Computed values

Q: What does PBEsol give for an ultrathin sheet of ordered Ta₀.₅Nb₀.₅S₂ (remark: doubtful: the cell and its end members may not have kept one structure)?
A: The E_mix (reference: TaS₂ and NbS₂ sheets of the same type) is -2.334 meV/atom.